DFT results

Task: estimate the LAK on r²SCAN geometries result for an O atom (bonded to 1 In, 1 Ga and 2 Zn; 3.89 Å from the defect) at interstitial H (charge -1; as a hydroxyl; nearest metals Ga at 2.4 Å, Zn at 2.5 Å, In at 2.5 Å, Zn at 3.0 Å and In at 3.0 Å) in amorphous InGaZnO4 of low density (4.75 g/cm³) (remark: such values missed their lab check; a learned potential made the glass; it may ionize in a larger cell; metals trap two of the electrons, and in HSE06 such forms are almost never as stable as charge +1).
Answer: ¹⁷O quadrupole coupling constant (C_Q) -2.54 MHz

Q: What does LAK give for Al on Ta's site in a stack of monoclinic HfO₂(001) between TaC(001) electrodes (interface 1, first electrode layer from the oxide, 5 carbon and 1 oxygen neighbours, N = 7.5×10¹³ cm⁻²) (remark: one site in one model; includes another atom's leaving its site)?
A: The net atomic charge of Al from Bader analysis is 2.40 e.

Task: estimate the r²SCAN+rVV10 result for a vacuum-separated HfO₂ (101) slab containing 4 cation planes and constructed from the non-centrosymmetric orthorhombic structure (space group Pca2_1) (polar along c, each face carrying 3 H₂O per 36 Å² cell, with 1 H⁺ fewer on the positive face and 1 more on the negative face) (remark: not checked against measurements).
Answer: mean metal–H₂O distance for H₂O bonded to 1 metal atom at the negative polar face 2.34 Å and mean atoms-in-molecules (AIM) charge of H₂O linked to 1 cation on the negatively poled face 0.00 e

Task: estimate the r²SCAN+rVV10 result for a free-standing (010) film of 6 cation layers cut from monoclinic (P21/c) Hf0.5Zr0.5O2 (Hf and Zr in alternate planes, at -1.5% biaxial strain, bare) (remark: not checked against measurements).
Answer: mean cation–O bond length for 2-coordinate O on the higher-vacuum-level side 1.97 Å, avg. O Bader charge (bound to 2 cations, higher-E_vac face) -1.24 e, mean cation–O bond length for 4-coordinate O on the higher-vacuum-level side 2.21 Å and avg. O Bader charge (bound to 4 cations, higher-E_vac face) -1.37 e

Task: estimate the r2SCAN result for HfO₂ (Pca2₁) doped with Ce at 6.25% of the cation sublattice ((001) epitaxial film, biaxial strain of 0%, alloy modelled by one Hf₃₀Ce₂O₆₄ SQS, spatially uniform switching by oxygen transit through the metal planes, via Pbcm) (remark: the same calculation in r2SCAN+rVV10 missed its lab check; real films switch at far lower fields).
Answer: forward intrinsic coercive field (maximum-slope estimate from the switching path) 18.1 MV/cm and backward intrinsic coercive field (maximum-slope estimate from the switching path) 18.1 MV/cm

Q: What does LC-ωPBE-D3(BJ)/SMD//B3LYP-D4 with no outer waters give for the aqueous equilibrium [Co(H2O)6]³⁺ + C2H7NO ⇌ [Co(C2H7NO)(H2O)4]³⁺ + 2 H2O (ligand, in any protonation state: ethanolamine) (remark: the same calculation in ωB97M-V/SMD missed its lab check; the method's mean absolute error on like measurements is 8.8 log units)?
A: The binding constant expressed as log10 K at 25 °C is 18.5.

Q: What does B3LYP-D4/C-PCM give for the intermediate in the aqueous cleavage of the Si-O bond of Si(OSiH3)2(CH3)-OSiH3 (a cluster model of a low-k organosilicate) by H2PO4⁻ (3 further explicit waters, etchant at 1 mol/L, associative path; at this point: adduct)?
A: The distance between the central Si and the leaving O is 1.767 Å.

Q: What does a mean-field microkinetic model on r²SCAN+rVV10//rev-vdW-DF2 (worse than guessing on published processes) give for Ir growth on Ir(111) by thermal ALD with alternating Ir(C2H4)2Cp and NH₃ pulses (doses: 10 Pa for 2 s then 100 Pa for 10 s, with 5 s purges) (remark: this model missed its lab check; the model has no sink for the precursor's carbon, so any that stays limits growth; no growth of Ir, with solid C favoured; that may be false, as this functional puts deposition too far uphill)?
A: The net Ir loading per cycle at T = 100 °C is 0.00 atoms/nm², the net Ir loading per cycle at T = 200 °C is 0.00 atoms/nm², the net Ir loading per cycle at T = 300 °C is 0.00 atoms/nm² and the net Ir loading per cycle at T = 400 °C is 0.00 atoms/nm².

Task: estimate the HSE06 result for a phosphorus substitutional on beryllium in alpha-BeO.
Answer: shortest P–O bond length, q = -1 1.90 Å, displacement of P from the lattice site in charge state -1 0.44 Å, shortest P–O bond length, q = -2 1.69 Å, displacement of P from the lattice site in charge state -2 0.82 Å, shortest P–O bond length, q = -3 1.83 Å and displacement of P from the lattice site in charge state -3 0.87 Å

Task: estimate the ωB97M-V//r²SCAN+rVV10 result for the reaction O-H* + MoO2Br2 → O-MoOBr2(OH)* on a-WO₃ with 4.1 OH/nm² (W native oxide model) (1.46 nm² surface unit cell) (remark: not checked against measurements; includes a surface proton's move; one patch of a glass that a learned potential made).
Answer: reaction energy before product desorption, relative to the separated reactants, with the surface annealed -0.51 eV

Q: What does PBE0-D3(BJ)//ωB97X-D3(BJ) give for gaseous Sn(OtBu)3 (name: tris(tert-butoxo)tin) (remark: not checked against measurements)?
A: The vertical ionization potential is 7.65 eV, the AIE is 6.81 eV, the vertical EA is 2.01 eV, the adiabatic electron affinity Eea is 2.85 eV and the VDE of the anion is 3.24 eV.

Q: What does LAK on r²SCAN geometries give for a Ga atom (bonded to 4 O; to 5 O without the defect; 2.17 Å from the defect) at an O vacancy (charge 0; the missing O was bonded to 3 Ga; nearest metals Ga at 1.5 Å, Ga at 1.6 Å, Ga at 2.2 Å, Ga at 3.5 Å and Ga at 3.9 Å) in amorphous In-Ga oxide (In:Ga = 1:5) (remark: such values missed their lab check; a learned potential made the glass)?
A: The ⁷¹Ga C_Q is -12.9 MHz.

Q: What does ωB97X-D3(BJ) give for gaseous YBr⁺ (doublet, cation of: yttrium monobromide)?
A: The distance between the yttrium and bromine atoms is 2.444 Å.

Q: What does harmonic transition-state theory on RPBE//rev-vdW-DF2 give for the elementary step SiH₂N(C(CH₃)(NCH₃))(CH₃)* → SiH₂* + Me-amd* on NiSi(111) with mixed Ni/Si termination (Me-amd: N,N'-dimethylacetamidinate)?
A: The 200 °C forward rate constant, log10(k/s⁻¹) is 7.8, the 300 °C forward rate constant, log10(k/s⁻¹) is 8.9, the 400 °C forward rate constant, log10(k/s⁻¹) is 9.7 and the base-10 logarithm of the per-site reverse rate constant in s⁻¹ at 300 °C and unit coverages is 2.9.

Q: What does ωB97M-V/SMD//B3LYP-D4 with 12 explicit outer waters give for [CoCl₅(H₂O)]²⁻ in aqueous solution (singlet with an octahedral ligand arrangement) (remark: a species may have a lower form; a closed shell was kept, though an open one is lower)?
A: The total outer-water charge (IAO) is -0.28 e.

Task: estimate the ωB97M-V//ωB97X-D3(BJ) result for the gas-phase ion-pair formation e⁻ + Ta(NtBu)H → Ta(NtBu)⁺ + H⁻ + e⁻ (remark: not checked against measurements; a ground state's spin is unsure; spin-contaminated; lacks the spin-orbit correction).
Answer: 0 K thermochemical threshold energy 8.65 eV